Task: estimate the r2SCAN result for CaNb2Ru3 (P4/mmm, #123).
Answer: shear modulus of elasticity 75.0 GPa, E-modulus 191 GPa, Poisson's ratio 0.28, density ρ 8.49 g cm⁻³, bulk modulus under hydrostatic loading 140 GPa and elastic anisotropy index Aᵁ 0.34

Task: estimate the r2SCAN result for SrNiCuGe2 (I-4m2, #119).
Answer: shear modulus of elasticity 40.4 GPa, E-modulus 104 GPa, Poisson's ratio 0.29, density ρ 6.54 g cm⁻³, bulk modulus under hydrostatic loading 80.0 GPa and elastic anisotropy index Aᵁ 0.35